Simulation summary

the second transition state in the aqueous oxidation of the Si-Si bond of Si(OH)3-SiH3 (a cluster model of silicon) by peracetic acid (3 further explicit waters, etchant at 1 mol/L, multistep oxidation; at this point: Si-O forms, Si-Si breaks and O-O breaks) was studied in ωB97M-V/SMD//B3LYP-D4, where its Si-Si Wiberg bond order (bond to the leaving group) equals 0.72, its intrinsic atomic orbital charge on the central Si equals 1.57 e and its intrinsic atomic orbital charge on the leaving Si equals 0.31 e.
Within transition-state theory with Eckart tunneling on r2SCAN-D4//ωB97X-D3(BJ), the gas-phase oxidative-addition pathway from RhCl(CO) + H$_{2}$ to RhH$_{2}$Cl(CO) (remark: the same calculation in ωB97M-V missed its lab check on rates; spin-contaminated; needs a change of spin, so may be far slower; may be far slower at low pressure) is found to have a log10 of the rate constant in cm³ molecule⁻¹ s⁻¹ (100 °C, singlet path, high-pressure limit) of -12.3, a log10 of the rate constant in cm³ molecule⁻¹ s⁻¹ (200 °C, singlet path, high-pressure limit) of -11.5, a log10 of the rate constant in cm³ molecule⁻¹ s⁻¹ (300 °C, singlet path, high-pressure limit) of -10.9 and a log10 of the rate constant in cm³ molecule⁻¹ s⁻¹ (400 °C, singlet path, high-pressure limit) of -10.6.
iPrOH adsorbed on bare MgO(100) (coverage 0.71 per nm², intact) was studied in RPBE-D3//r2SCAN+rVV10, where its adsorption energy (negative if bound) equals -0.78 eV.
wurtzite AlN with 8.33% Sb on the cation sublattice (stress-free, one quasi-random Al44Sb4N48 cell, single domain) was studied in r2SCAN+rVV10 (remark: not checked against measurements), where its piezoelectric constant e33 equals 0.81 C/m², its piezoelectric constant e31 equals -0.51 C/m², its piezoelectric constant e15 equals -0.11 C/m² and its piezoelectric constant e31,f of a clamped film equals -0.74 C/m².
the surface reaction SiI$_{2}$OC(CH$_{3}$)(CHC(CH$_{3}$)(O))(ads) → acac(ads) + SiI$_{2}$(ads) on CoSi$_{2}$(111) with Si termination (acac: acetylacetonate) was studied in optB88-vdW//rev-vdW-DF2 (remark: the same calculation in rev-vdW-DF2 missed its lab check), where its activation barrier from the adsorbed reactant equals 0.55 eV.
Within r2SCAN, an O atom (bonded to 3 In; to 4 In without the defect; 3.00 Å from the defect) at an O vacancy holding one H (charge -1; as H on metal; the missing O was bonded to 2 In and 1 Ga; nearest metals In at 1.6 Å, In at 2.0 Å, In at 2.9 Å, In at 3.5 Å and Ga at 3.5 Å) in underdense amorphous InGaZnO$_{4}$ of density 5.24 g/cm³ (remark: such values missed their lab check; a learned potential made the glass; metals trap two of the electrons, and in HSE06 such forms are almost never as stable as charge +1) is found to have a quadrupole coupling C_Q of ¹⁷O of 5.57 MHz and a field-gradient asymmetry η of 0.23.
Within r2SCAN+rVV10, an isolated slab with 6 metal-atom layers built from bulk ferroelectric Pca21 HfO$_{2}$ in the (010) orientation (polar axis c, with 1 NH3 taken up on each face per 26 Å² cell) (remark: not checked against measurements) is found to have a surface energy (mean of both faces, relative to the crystal and free NH3 at 0 K) of 1.34 J/m2, an energy relative to the bulk monoclinic (P21/c) phase and free NH3 at 0 K of 410.9 meV per cation, an energy of the crystal that it was cut from relative to the bulk monoclinic (P21/c) phase of 44.8 meV per cation and an energy change from the bare film (per NH3 taken up, negative if favorable) of -1.631 eV.
Within RPBE//rev-vdW-DF2, TiF$_{4}$ surface species on an Al$_{3}$Ti(110) slab with aluminum termination (remark: the same calculation in rev-vdW-DF2 missed its lab check) is found to have an adsorption energy (negative if bound) of -1.24 eV and a formation energy (against Ti(s), HF(g) and H2(g)) of -6.93 eV.
Within r2SCAN on r2SCAN+rVV10 geometries, H in place of O at the 180° domain wall on (010) in polar orthorhombic (Pca21) Hf0.5Zr0.5O2 (with the tetragonal pattern reversed and the polar layers in register, which is locally Pbca, cations ordered in planes that alternate along c, charge +1, defect at (0.25, 0.75, 0.25) of the non-polar parent's cell, 3-fold O site, one defect per 53 Å² of wall, wall moving with oxygen crossing the cation plane) (remark: not checked against measurements; uncorrected for its images' field, which can attract the wall) is found to have a barrier for the wall to step through the defect (easier direction) of 0.740 eV, a barrier for the wall to step through the defect (harder direction) of 0.838 eV, a highest overall climb for the wall to pass the defect (easier direction) of 0.919 eV and a highest overall climb for the wall to pass the defect (harder direction) of 0.923 eV.
SiH$_{2}$Cl$_{2}$* → SiH$_{2}$Cl* + Cl* on the Si-terminated Mo$_{5}$Si$_{3}$(110) surface was studied in rev-vdW-DF2 (remark: not checked against measurements), where its reaction energy (each species adsorbed separately) equals -0.91 eV.
Within r2SCAN molecular dynamics, one impact of a neutral 5 eV H atom on amorphous SiO$_{2}$ with 1.4 free OH groups per nm² (incident along the normal, on a line that passes 0.34 Å from O 0.6 Å below the top and 1.46 Å from Si 1.2 Å below the top, slab at 0 K) (remark: not checked against measurements; one trajectory, not a mean; a learned potential made the glass) is found to have a kinetic energy of the reflected H of 4.00 eV, a share of its energy that the reflected H keeps of 80.0 %, an exit angle of the reflected H (from the normal) of 72 degrees and a scattering angle of the reflected H (from its incident direction) of 108 degrees.
Within ωB97X-D3(BJ), the reactant complex (RC) of C$_{6}$H$_{5}$NH$_{2}$(g) + cyclo[OSiH$_{2}$OSiH$_{2}$OSiH$_{2}$OSiH$_{2}$](g) → C$_{6}$H$_{5}$NHSiH$_{2}$OSiH$_{2}$OSiH$_{2}$OSiH$_{2}$OH(g) (singlet; second reactant: a molecular model of a siloxane ring of four Si; surface modeled: silica) is found to have a Si-N distance (bond that the reaction forms) of 3.32 Å and a Si-N Mayer bond order (bond that the reaction forms) of 0.03.
cyclo[C(CH$_{3}$)(O)CHCHCHCH](ads) on Rh(211) was studied in rev-vdW-DF2, where its net Bader charge on the adsorbate equals -0.55 e, its work function change on adsorption (one adsorbate per 1.07 nm²) equals -0.68 eV and its highest harmonic wavenumber of the adsorbate equals 3063 cm-1.
Within PBEsol + Landauer transport, the C54 TiSi2(001) / one sheet of h-BN / C54 TiSi2(001) junction (listed from the bottom up, matched at 1:4:1 surface cells, strained by up to 2.8%, each crystal's close-packed rows turned from the last one's by 29° then 29°, with a the shortest axis and c the longest, taking the sheet's zigzag rows) (remark: the same calculation in r2SCAN missed its lab check on sharp joins of pure metals; an idealized interface) is found to have a specific resistance of 6.72 fΩ m², a mean electron reflection probability of 77.4 % and a Landauer conductance per area of 0.1152 ×10¹⁵ S/m².
Within optB88-vdW//r2SCAN+rVV10, the reaction O-H* + MoO2(acac)2 → O-MoO(OH)(acac)2* (MoO2(acac)2 = bis(acetylacetonato)dioxomolybdenum) on amorphous TiO2 with 4.1 OH per nm² (1.46 nm² cell) (remark: r2SCAN+rVV10 missed its lab check on barriers; a higher saddle may lie on the way; a lower path may exist; a lower, reacted state exists; one patch of a glass that a learned potential made) is found to have an activation barrier (from the adsorbed state) of 1.16 eV.
Within ωB97M-V with measured sublimation enthalpies and rev-vdW-DF2's formation energy of the solid, the reaction 2 Ru(Me-amd)2(CO)2(g) + 3 SiH2I2(g) → Ru2Si3(s) + 4 CH3NCCH2(g) + 4 HCN(g) + 4 CO(g) + 9 H2(g) + 3 I2(g) (Me-amd: N,N'-dimethylacetamidinate) (remark: this method missed its lab check) is found to have a reaction enthalpy at 298 K of 14.57 eV.